transition-state theory on r²SCAN+rVV10 predicts that MoO2Cl2 adsorbed on a full inhibitor layer of 2,2,6,6-tetramethyl-3,5-heptanedione (enol) (bound by Hthd + OH* → C11H19O2* + H2O; 1.4 per nm²) on a-SiO2 (4.1 OH/nm²) (1.45 nm² supercell) (remark: not checked against measurements; one patch of a glass that a learned potential made; the reference layer relaxed to a lower form; the slab has a lower form; with estimated vibrations) has an Arrhenius activation energy of molecular desorption at 400 °C of 0.61 eV, a log10 of the frequency factor for molecular desorption in s⁻¹ at 400 °C of 17.6, a base-10 logarithm of the rate constant for desorption of the intact molecule in s⁻¹ at 250 °C of 11.6 and a base-10 logarithm of the rate constant for desorption of the intact molecule in s⁻¹ at 400 °C of 13.0.

transition-state theory on optB88-vdW//r²SCAN+rVV10 predicts that butyl(dimethylamino)dimethylsilane adsorbed on bare Ru(0001) (1.01 nm² cell) (remark: not checked against measurements; crowded by its periodic images) has an Arrhenius activation energy of molecular desorption at 250 °C of 1.52 eV, a base-10 logarithm of the rate constant for desorption of the intact molecule in s⁻¹ at 150 °C of 2.1, a base-10 logarithm of the rate constant for desorption of the intact molecule in s⁻¹ at 250 °C of 5.6, a base-10 logarithm of the rate constant for desorption of the intact molecule in s⁻¹ at 350 °C of 7.9 and a base-10 logarithm of the rate constant for desorption of the intact molecule in s⁻¹ at 450 °C of 9.6.

transition-state theory on ωB97M-V//r²SCAN+rVV10 predicts that WF6 adsorbed on amorphous Si3N4 with 4.3 NH2 and 4.3 NH per nm² (1.16 nm² cell) (remark: not checked against measurements; one patch of a glass that a learned potential made; the adsorbed molecule has a nearly broken bond; the slab has a lower form) has an Arrhenius activation energy of molecular desorption at 250 °C of 1.20 eV, a base-10 logarithm of the rate constant for desorption of the intact molecule in s⁻¹ at 150 °C of 4.7, a base-10 logarithm of the rate constant for desorption of the intact molecule in s⁻¹ at 250 °C of 7.4, a base-10 logarithm of the rate constant for desorption of the intact molecule in s⁻¹ at 350 °C of 9.3 and a base-10 logarithm of the rate constant for desorption of the intact molecule in s⁻¹ at 450 °C of 10.6.

transition-state theory on r²SCAN+rVV10 predicts that benzenethiol adsorbed on amorphous Al2O3 with 7.2 OH per nm² (1.11 nm² cell) (remark: not checked against measurements; one patch of a glass that a learned potential made; the slab has a lower form) has an Arrhenius activation energy of molecular desorption at 250 °C of 0.95 eV, a log10 of the frequency factor for molecular desorption in s⁻¹ at 250 °C of 17.5, a base-10 logarithm of the rate constant for desorption of the intact molecule in s⁻¹ at 150 °C of 6.2, a base-10 logarithm of the rate constant for desorption of the intact molecule in s⁻¹ at 250 °C of 8.4, a base-10 logarithm of the rate constant for desorption of the intact molecule in s⁻¹ at 350 °C of 9.9 and a base-10 logarithm of the rate constant for desorption of the intact molecule in s⁻¹ at 450 °C of 10.9.

transition-state theory on r²SCAN+rVV10 gives tricarbonyl(trimethylenemethane)ruthenium adsorbed on a full inhibitor layer of butanal (bound by butanal → C4H7O* + ½ H2; 4.0 per nm²), less one molecule per cell, on clean W(110) (1.48 nm² supercell) (remark: not checked against measurements; it binds more strongly between the inhibitors; with estimated vibrations) an Arrhenius activation energy of molecular desorption at 250 °C of 1.11 eV, a log10 of the frequency factor for molecular desorption in s⁻¹ at 250 °C of 20.8, a base-10 logarithm of the rate constant for desorption of the intact molecule in s⁻¹ at 150 °C of 7.6, a base-10 logarithm of the rate constant for desorption of the intact molecule in s⁻¹ at 250 °C of 10.1 and a base-10 logarithm of the rate constant for desorption of the intact molecule in s⁻¹ at 350 °C of 11.8.

transition-state theory on r²SCAN+rVV10 gives tricarbonyl(trimethylenemethane)ruthenium adsorbed on a full inhibitor layer of diethyl sulfide (bound by Et2S → C4H9S* + ½ H2; 2.7 per nm²), less one molecule per cell, on clean Cu(111) (1.48 nm² supercell) (remark: not checked against measurements; the inhibitors move aside, over an unknown barrier; with estimated vibrations) an Arrhenius activation energy of molecular desorption at 250 °C of 0.92 eV, a log10 of the frequency factor for molecular desorption in s⁻¹ at 250 °C of 17.6, a base-10 logarithm of the rate constant for desorption of the intact molecule in s⁻¹ at 150 °C of 6.6, a base-10 logarithm of the rate constant for desorption of the intact molecule in s⁻¹ at 250 °C of 8.8 and a base-10 logarithm of the rate constant for desorption of the intact molecule in s⁻¹ at 350 °C of 10.2.

transition-state theory on optB88-vdW//r²SCAN+rVV10 predicts that (1-ethyl-1,4-cyclohexadiene)(ethylbenzene)ruthenium adsorbed on a full inhibitor layer of 3-hexyne (bound by hexyne → C6H9* + ½ H2; 2.8 per nm²) on bare TiN(100) (1.78 nm² cell) (remark: not checked against measurements; with estimated vibrations) has an Arrhenius activation energy of molecular desorption at 250 °C of 0.95 eV, a base-10 logarithm of the rate constant for desorption of the intact molecule in s⁻¹ at 150 °C of 7.7, a base-10 logarithm of the rate constant for desorption of the intact molecule in s⁻¹ at 250 °C of 9.9 and a base-10 logarithm of the rate constant for desorption of the intact molecule in s⁻¹ at 350 °C of 11.4.

transition-state theory on r²SCAN+rVV10 gives tetrakis(tert-butoxo)hafnium adsorbed on a full inhibitor layer of acetic acid (bound by AcOH + OH* → C2H3O2* + H2O; 6.7 per nm²), less one molecule per cell, on a-HfO2 (6.7 OH/nm²) (1.19 nm² supercell) (remark: not checked against measurements; crowded by its periodic images; one patch of a glass that a learned potential made; with estimated vibrations) an Arrhenius activation energy of molecular desorption at 250 °C of 1.12 eV, a log10 of the frequency factor for molecular desorption in s⁻¹ at 250 °C of 22.2, a base-10 logarithm of the rate constant for desorption of the intact molecule in s⁻¹ at 150 °C of 8.9 and a base-10 logarithm of the rate constant for desorption of the intact molecule in s⁻¹ at 250 °C of 11.4.

transition-state theory on rev-vdW-DF2//r²SCAN+rVV10 predicts that bis(cyclopentadienyl)dimethylhafnium adsorbed on clean Pt(111) (1.07 nm² supercell) (remark: this method missed its lab check on desorption; a lower, reacted state exists; its electronic state is in doubt) has an Arrhenius activation energy of molecular desorption at 250 °C of 1.52 eV, a base-10 logarithm of the rate constant for desorption of the intact molecule in s⁻¹ at 150 °C of 1.6, a base-10 logarithm of the rate constant for desorption of the intact molecule in s⁻¹ at 250 °C of 5.1, a base-10 logarithm of the rate constant for desorption of the intact molecule in s⁻¹ at 350 °C of 7.4 and a base-10 logarithm of the rate constant for desorption of the intact molecule in s⁻¹ at 450 °C of 9.1.

transition-state theory on r²SCAN+rVV10 predicts that MoCl5 adsorbed on a full inhibitor layer of 1-octanethiol (bound by OctSH → C8H17S* + ½ H2; 5.9 per nm²), less one molecule per cell, on clean Mo(110) (1.54 nm² supercell) (remark: not checked against measurements; each molecule is taken to wait as the bound ion; it binds more strongly between the inhibitors; the adsorbed precursor is ionized, so this holds only at about one per cell; the reference layer relaxed to a lower form; with estimated vibrations) has an Arrhenius activation energy of molecular desorption at 400 °C of 1.42 eV, a log10 of the frequency factor for molecular desorption in s⁻¹ at 400 °C of 16.8, a base-10 logarithm of the rate constant for desorption of the intact molecule in s⁻¹ at 250 °C of 3.1, a base-10 logarithm of the rate constant for desorption of the intact molecule in s⁻¹ at 400 °C of 6.2 and a base-10 logarithm of the rate constant for desorption of the intact molecule in s⁻¹ at 550 °C of 8.1.

transition-state theory on optB88-vdW//r²SCAN+rVV10 gives tricarbonyl(trimethylenemethane)ruthenium adsorbed on a full inhibitor layer of aniline (bound by aniline + OH* → C6H6N* + H2O; 3.8 per nm²), less one molecule per cell, on non-crystalline RuO2 skin on Ru(0001) carrying 3.8 OH groups per nm² (native oxide of ruthenium, modelled) (1.57 nm² supercell) (remark: not checked against measurements; its electronic state is in doubt; one patch of a glass that a learned potential made; with estimated vibrations) an Arrhenius activation energy of molecular desorption at 250 °C of 1.02 eV, a base-10 logarithm of the rate constant for desorption of the intact molecule in s⁻¹ at 150 °C of 5.4, a base-10 logarithm of the rate constant for desorption of the intact molecule in s⁻¹ at 250 °C of 7.7 and a base-10 logarithm of the rate constant for desorption of the intact molecule in s⁻¹ at 350 °C of 9.3.

transition-state theory on rev-vdW-DF2//r²SCAN+rVV10 gives tetrakis(dimethylamido)hafnium adsorbed on a full inhibitor layer of bis(dimethylamino)dimethylsilane (bound by SiMe2(NMe2)2 → SiC4H12N* + C2H6N*; 1.3 per nm²), less one molecule per cell, on bare C54-TiSi2(001) (1.57 nm² cell) (remark: not checked against measurements; the slab has a lower form; with estimated vibrations) an Arrhenius activation energy of molecular desorption at 250 °C of 2.84 eV, a base-10 logarithm of the rate constant for desorption of the intact molecule in s⁻¹ at 150 °C of -9.7, a base-10 logarithm of the rate constant for desorption of the intact molecule in s⁻¹ at 250 °C of -3.3 and a base-10 logarithm of the rate constant for desorption of the intact molecule in s⁻¹ at 350 °C of 1.1.

transition-state theory on ωB97M-V//r²SCAN+rVV10 gives Hf(NO3)4 adsorbed on a-TiO2 (4.1 OH/nm²) (1.46 nm² supercell) (remark: not checked against measurements; one patch of a glass that a learned potential made) an Arrhenius activation energy of molecular desorption at 250 °C of 1.72 eV, a base-10 logarithm of the rate constant for desorption of the intact molecule in s⁻¹ at 150 °C of -0.5, a base-10 logarithm of the rate constant for desorption of the intact molecule in s⁻¹ at 250 °C of 3.4, a base-10 logarithm of the rate constant for desorption of the intact molecule in s⁻¹ at 350 °C of 6.1 and a base-10 logarithm of the rate constant for desorption of the intact molecule in s⁻¹ at 450 °C of 8.0.

transition-state theory on optB88-vdW//r²SCAN+rVV10 gives HfCl4 adsorbed on Si0.5Ge0.5(100)-(2×1), with one H on each dimer atom (1.22 nm² cell) (remark: not checked against measurements; one random arrangement of the alloy) an Arrhenius activation energy of molecular desorption at 250 °C of 0.50 eV, a base-10 logarithm of the rate constant for desorption of the intact molecule in s⁻¹ at 150 °C of 10.3, a base-10 logarithm of the rate constant for desorption of the intact molecule in s⁻¹ at 250 °C of 11.5, a base-10 logarithm of the rate constant for desorption of the intact molecule in s⁻¹ at 350 °C of 12.2 and a base-10 logarithm of the rate constant for desorption of the intact molecule in s⁻¹ at 450 °C of 12.7.

transition-state theory on r²SCAN+rVV10 predicts that Mo(CO)6 adsorbed on NiAl(110) (clean surface) (0.92 nm² supercell) (remark: not checked against measurements) has an Arrhenius activation energy of molecular desorption at 250 °C of 0.87 eV, a log10 of the frequency factor for molecular desorption in s⁻¹ at 250 °C of 19.3, a base-10 logarithm of the rate constant for desorption of the intact molecule in s⁻¹ at 150 °C of 8.9, a base-10 logarithm of the rate constant for desorption of the intact molecule in s⁻¹ at 250 °C of 10.9, a base-10 logarithm of the rate constant for desorption of the intact molecule in s⁻¹ at 350 °C of 12.2 and a base-10 logarithm of the rate constant for desorption of the intact molecule in s⁻¹ at 450 °C of 13.2.